Simulation summary

DFT (PBEsol) predicts that a single Co adatom on Cu(111) covered by one pseudomorphic Rh layer (remark: the added element's arrangement is assumed) has a shortest distance to an Rh atom at the most stable adsorption site of 2.32 angstrom, an adatom height at the lowest-energy site, relative to the outermost atom of the clean surface of 1.88 angstrom, a net Bader charge at the lowest-energy adsorption site of 0.37 e, an absolute Hirshfeld spin moment of the adatom at its most stable site of 2.07 Bohr magnetons and a relative energy of the hcp site with respect to the fcc site of -0.076 eV.
r²SCAN+rVV10 gives Cl_1 on Rh(100) (remark: the program warned about an electronic state) a shortest distance to an Rh atom at the most stable adsorption site of 2.51 angstrom, an adatom height at the lowest-energy site, relative to the outermost atom of the clean surface of 1.61 angstrom, a net Bader charge at the lowest-energy adsorption site of -0.44 e and an absolute Hirshfeld spin moment of the adatom at its most stable site of 0.00 Bohr magnetons.